{"formula": "hydroxylated (101) face of α-cristobalite SiO2 with 4.9 OH nm⁻² present as single silanols", "case": "band of the antisymmetric C-H stretch of CH3 bonded to Si (6 modes per cell) at the reacting site before the step O-SiMe3* + ZrCp(NMe2)3 → O-Zr(C5H5)(NMe2)2* + SiMe3(NMe2) (earlier: SiMe3(NMe2) binds at O-H and loses NMe2 as HNMe2), in-plane cell area of 1.6 nm²", "xc": "r2SCAN+rVV10", "mean length of the bonds involved in the stretch [Å]": 1.095, "Cartesian interatomic force constant along the bond [eV/Å²]": 30.0}
{"formula": "α-alumina", "case": "F_i center, charge state +1", "xc": "HSE06", "F self-force constant along the softest principal axis [eV/Å²]": 5.3, "intermediate principal value of the onsite force-constant tensor Φ_ii of the fluorine atom [eV/Å²]": 11.3, "maximum principal value of the onsite force-constant tensor Φ_ii of the fluorine atom [eV/Å²]": 20.2}
{"formula": "the reaction TiCl4* → TiCl3* + Cl* on Al-terminated Al3Ti(110) precovered with 5.7 C2H5 per nm²", "case": "1.4 nm² cell", "xc": "rev-vdW-DF2", "remark": "this method missed its lab check on clean surfaces' barriers; the program warned about an electronic state; the layer rearranges into a higher form than its reference, and a lower one may exist; only an estimate, as no saddle converged", "energy barrier for the surface reaction from the adsorbed initial state [eV]": 1.36, "E_TS − E(gas-phase reactant) [eV]": 0.99}
{"formula": "bare Mo(110)", "case": "band of the rock of CH3 bonded to In and Mo (mixed with the Mo-C stretch of CH3 bonded to In and Mo; the lower in wavenumber of 2 such; one mode per cell) at the reacting site after the step InMe3 → InMe2* + Me*, 1.1 nm² cell", "xc": "r2SCAN+rVV10", "remark": "not checked against measurements; the product may have lower forms", "IR intensity per cell with the field normal to the surface [km/mol]": 0.2}